DFT results

crystal	case	method	O-Ga bond length of the newly formed bond in the product [Å]	H-As bond length of the newly formed bond in the product [Å]
clean GaAs(110) surface	reaction H2O(g) → OH* + H* (dissociative adsorption; OH goes to the Ga atom and H to the As atom) at two bonded surface atoms (bare Ga and bare As), 1.35 nm² cell	r2SCAN+rVV10	1.78	1.54